DFT results

## Li$_{2}$MnSnSe$_{4}$ (space group I$\bar{4}$, No. 82), +3% biaxial strain in the (001) plane
PBEsol+DMFT results
largest lasting moment of a d shell in the paramagnet: 4.811 μB
largest instantaneous moment of a d shell: 4.831 μB

## Cu$_{2}$SnSiO$_{6}$ (space group Pmm2, No. 25)
PBEsol+DMFT results
remark: not the ground state
largest lasting moment of a d shell in the paramagnet: 0.868 μB
largest instantaneous moment of a d shell: 0.944 μB

## MnPd$_{5}$P (space group P4/mmm, No. 123), on the lattice of MnNi5P
PBEsol+DMFT results
largest lasting moment of a d shell in the paramagnet: 3.709 μB
largest instantaneous moment of a d shell: 3.835 μB

## CoPd$_{7}$ (space group Fm$\bar{3}$m, No. 225)
PBEsol+DMFT results
largest lasting moment of a d shell in the paramagnet: 1.942 μB
largest instantaneous moment of a d shell: 2.014 μB

## MoSeTe (space group P6$_{3}$mc, No. 186)
PBEsol+DMFT results
largest lasting moment of a d shell in the paramagnet: 0.081 μB
largest instantaneous moment of a d shell: 1.817 μB
mass enhancement of the quasiparticles: 1.139

## WRu$_{2}$Co (space group P4/mmm, No. 123)
PBEsol+DMFT results
largest lasting moment of a d shell in the paramagnet: 0.202 μB
largest instantaneous moment of a d shell: 1.532 μB
mass enhancement of the quasiparticles: 1.284

## CoNi$_{3}$Pt$_{2}$ (space group P3m1, No. 156)
PBEsol+DMFT results
largest lasting moment of a d shell in the paramagnet: 1.405 μB
largest instantaneous moment of a d shell: 1.835 μB
mass enhancement of the quasiparticles: 2.742

## Ni$_{2}$AgSb (space group Fm$\bar{3}$m, No. 225)
PBEsol+DMFT results
largest lasting moment of a d shell in the paramagnet: 0.068 μB
largest instantaneous moment of a d shell: 0.930 μB
mass enhancement of the quasiparticles: 1.350

## FeIn$_{2}$Si (space group P6$_{3}$/mmc, No. 194)
PBEsol+DMFT results
largest lasting moment of a d shell in the paramagnet: 0.730 μB
largest instantaneous moment of a d shell: 1.837 μB
mass enhancement of the quasiparticles: 1.659

## MnZn$_{4}$ (space group Im$\bar{3}$m, No. 229)
PBEsol+DMFT results
remark: not the ground state
largest lasting moment of a d shell in the paramagnet: 2.653 μB
largest instantaneous moment of a d shell: 2.899 μB

## CoCu$_{5}$ (space group Cmmm, No. 65), on the lattice of PdCu5
PBEsol+DMFT results
largest lasting moment of a d shell in the paramagnet: 1.429 μB
largest instantaneous moment of a d shell: 1.755 μB
mass enhancement of the quasiparticles: 5.327

## Ni$_{2}$ZrGe$_{2}$ (space group I4/mmm, No. 139)
PBEsol+DMFT results
largest lasting moment of a d shell in the paramagnet: 0.066 μB
largest instantaneous moment of a d shell: 0.970 μB
mass enhancement of the quasiparticles: 1.181